Within r²SCAN, manganese silicide (MnSi) [P2_1/c] is found to have a shortest Mn–Si distance of 2.37 angstrom.
KCuPaSe3 [Cmcm] was studied in r2SCAN+rVV10, where its shortest Cu–Se distance equals 2.43 angstrom, its shortest Pa–Se distance equals 2.85 angstrom and its shortest K–Se distance equals 3.28 angstrom.
Within r²SCAN, Mn4Fe2SnSi [P-4m2] is found to have a shortest Fe–Si distance of 2.56 angstrom, a shortest Mn–Fe distance of 2.56 angstrom, a Mn–Mn nearest-neighbor distance of 2.58 angstrom and a shortest Mn–Sn distance of 2.74 angstrom.
Within r²SCAN, ordered Hf0.5Zr0.5Zn3 [P-6m2] is found to have a Zn–Zn nearest-neighbor distance of 2.68 angstrom, a shortest Hf–Zn distance of 2.79 angstrom and a shortest Zr–Zn distance of 2.80 angstrom.
Within r²SCAN, SmAu2Al2 [P4/nmm] is found to have a shortest Au–Al distance of 2.48 angstrom and a shortest Sm–Al distance of 3.32 angstrom.
BaMnIrO6 [P312] was studied in r2SCAN+U, where its shortest Mn–O distance equals 1.90 angstrom, its shortest Ir–O distance equals 1.93 angstrom and its shortest Ba–O distance equals 2.67 angstrom.
ZrTaMnRu [P4mm] was studied in r²SCAN, where its shortest Ta–Mn distance equals 2.65 angstrom, its shortest Ta–Ru distance equals 2.73 angstrom and its shortest Zr–Mn distance equals 2.76 angstrom.
Within r²SCAN, Ge3Si2O(PO4)6 [P-31c] is found to have a shortest P–O distance of 1.51 angstrom, a shortest Si–O distance of 1.60 angstrom and a shortest Ge–O distance of 1.86 angstrom.